DFT results

4H-SiC (space group P63mc), Mo dopant on a Si site (MoSi), 4H polytype, charge +1, spin 1/2, on the quasi-cubic site of Si, about Cs symmetry, nucleus: C with 3 Si at 1.88 to 1.91 Å and 1 Mo at 1.98 Å, 1.98 Å from the atom with the most spin, mean of 2 alike | PBEsol on HSE06 geometries (remark: a mean over unlike nuclei or directions) | ¹³C isotropic hyperfine parameter a_iso -10.1 MHz | dipolar part of the ¹³C hyperfine interaction, (A∥ − A_iso)/2 1.96 MHz | Voronoi atomic spin population ρ 0.026 electrons
β-Si3N4(0001) with 6.0 NH2/nm² and 6.0 NH/nm², band of the C-C stretch of CH bonded to two C and Ru (the lower in wavenumber of 2 such; one mode per cell) at the reacting site after the step N-H* + RuCp2 → N-Ru(C5H5)* + CpH, 1.5 nm² cell | HSE06-D3(BJ) (remark: the product may have lower forms) | mean bond distance of the stretching bonds 1.427 angstrom
slab model of the monoclinic ZrO2 (-111) surface (P21/c, free-standing, 6 cation layers), bare, doped with 1 Zn for Zr and 1 O vacancy per 44 Å² cell, dopants in the outermost cation layer | one-shot HSE06 on r2SCAN+rVV10 orbitals and geometries (remark: the same calculation in r2SCAN+rVV10 missed its lab check) | energy of segregation from the centre of the film (negative if favourable) -1.730 eV per Zn
H loss from N(CH3)2* to give CH3NCH2* and H* on the Al-terminated (110) facet of Al3Ta already carrying 17.2 Al adatoms per nm², 1.4 nm² cell | RPBE//rev-vdW-DF2 (remark: the barrier may be too high, as the path starts above the reactants' lowest state; the saddle has no imaginary mode on a rigid slab) | reaction barrier measured from the adsorbed reactant 1.62 eV | change in transition-state energy from the clean surface, with both energies relative to the gas 0.43 eV
Cu substituting for Al at the coincidence interface of Al-terminated θ-CuAl2(001) with TiN(001), one antisite atom per 0.72 nm², matched at 1:4 surface cells, rotated by 0°, TiN strained by 0.3% and 0.3% | RPBE (remark: the same calculation in r2SCAN missed its lab check; an idealized interface, with no sites tried inside the TiN) | negative of the Rice–Wang embrittling potency for an antisite atom on the TiN fracture surface 2.46 eV
the reaction Mo(N(CH3)2)4(g) + 2 CH3OH(g) → Mo(s) + 4 HN(CH3)2(g) + 2 HCHO(g) | ωB97M(2) with measured sublimation enthalpies (remark: the same calculation in ωB97M-V missed its lab check) | reaction enthalpy ΔH at T = 298 K -0.01 eV
WC (space group P-6m2), Pd dopant on a C site (PdC), rich limits set by the pure elements or spontaneous vacancies, ignoring other compounds | RPBE on r2SCAN geometries (remark: not checked against measurements) | defect formation energy of dissolved Pd, W-rich chemical potentials, bulk Pd reference 7.36 eV | defect formation energy of dissolved Pd, C-rich chemical potentials, bulk Pd reference 7.77 eV
rutile TiO2 (space group P42/mnm), Ru on Ti's site, charge -1, spin 1/2, about D2h symmetry, nucleus: Ti with 6 O at 1.94 to 2.01 Å, 3.57 Å from the atom with the most spin, mean of 4 alike | DD-PBE0 on HSE06 geometries (remark: not checked against measurements) | nuclear quadrupole coupling constant CQ of ⁴⁷Ti -19.0 MHz
indium zinc oxide (amorphous, 1 In per 2 Zn), Zn atom (bonded to 5 O; 3.88 Å from the defect) at an O vacancy (charge 0; the missing O was bonded to 4 Zn; nearest metals Zn at 1.4 Å, Zn at 1.6 Å, Zn at 1.7 Å, Zn at 2.3 Å and Zn at 3.1 Å) | r²SCAN (remark: such values missed their lab check; a learned potential made the glass) | electric quadrupole interaction constant C_Q(⁶⁷Zn) -10.6 MHz | electric field gradient asymmetry parameter 0.83
aminated monoclinic HfO2(001), with 3.8 bridging NH2 and 3.8 bridging OH per nm², then modified (added HF: 0.9 per nm²), recoil ejection of F from the surface, kick along the outward normal to the F atom, which has 2 F-Hf bonds to the surface and lies 1.60 Å below the highest atom, 1.06 nm² cell at 0 K | r²SCAN | mean length of its F-Hf bonds to the surface before the kick 2.15 angstrom | QTAIM charge of the kicked F atom prior to the kick -0.77 e | pre-recoil average Bader net charge of the hafnium atoms bonded to it 2.64 e
rutile GeO2, Au dopant on a Ge site (AuGe), in its lowest form at each charge | HSE06 (remark: not checked against measurements) | change in defect formation energy at -1.5% volumetric strain under hydrostatic deformation, charge state +1, Fermi level at the VBM 129 meV | change in defect formation energy at +1.5% volumetric strain under hydrostatic deformation, charge state +1, Fermi level at the VBM -125 meV | strain-induced shift in formation energy under -2% in-plane biaxial strain on (001), q = +1, EF = E_VBM 140 meV | strain-induced shift in formation energy under +2% in-plane biaxial strain on (001), q = +1, EF = E_VBM -114 meV | change in defect formation energy at -1% strain under uniaxial stress along [100], charge state +1, Fermi level at the VBM 8 meV | change in defect formation energy at +1% strain under uniaxial stress along [100], charge state +1, Fermi level at the VBM -26 meV
GaSe-like AlTe monolayer supported on a polar α-In2Se3-like In2S3 monolayer, 1×1 on 1×1 cells, the polar layer strained to fit, the polar layer's dipole towards GaSe-type AlTe, which lies on its fourfold side | r2SCAN+rVV10 (remark: not checked against measurements) | valence band offset (GaSe-type AlTe's edge minus the polar layer's) 0.203 eV | valence band edge of GaSe-type AlTe relative to the vacuum below the polar layer -7.144 eV
reaction Ni(CH2CHCH2)(Cp)* → Ni(Cp)* + CH2CHCH2* on Ni-terminated δ-Ni2Si(100) (axes b < a < c) precovered with 2.9 N(CH3)2 per nm², 1.05 nm² cell | harmonic transition-state theory on r2SCAN+rVV10//rev-vdW-DF2 (remark: the same calculation in rev-vdW-DF2 missed its lab check on clean surfaces' barriers; the surface itself rearranges; the layer rearranges into a higher form than its reference, and a lower one may exist; may be too fast, as any rise to the separated fragments isn't counted) | base-10 logarithm of the reaction probability per incident gas molecule at 300 °C, if not blocked by the layer -0.1
Ir substituting for one Al atom at a depth of 4.0 Å in Al-terminated Al3Ti(110), Ir relaxes off the site | RPBE on rescaled rev-vdW-DF2 geometries (remark: the same calculation in rev-vdW-DF2 missed its lab check on pure metals) | substitution energy of Ir for Al relative to bulk Ir and bulk Al 0.18 eV
Si0.5Ge0.5(100)-(2×1), with one F on each dimer atom, etch step (*Ge)GeF3 + *Ge-F → *Ge + *Ge + GeF4(g) (GeF4 leaving, with a neighbour's F; once the site has reacted with 2 F2), 1.22 nm² cell | r2SCAN+rVV10 (remark: this method missed its lab check on barriers; a higher saddle may lie on the way; one random arrangement of the alloy; the saddle covers only a later part of the step; the saddle covers only part of the step) | energy barrier of the back reaction from the adsorbed products 0.43 eV
Ca/Zr co-substituted wurtzite GaN with cation-site fractions of 8.33% Ca and 8.33% Zr, (0001) film at +2% biaxial strain, one quasi-random Ga40Ca4Zr4N48 cell, uniform polarization reversal through the layered hexagonal structure | LDA (remark: the same calculation in r2SCAN+rVV10 missed its lab check; real films switch at far lower fields) | intrinsic coercive field from the maximum slope of the switching path, forward 27.7 MV/cm | ideal coercive field from the steepest point of the switching energy profile, backward 27.1 MV/cm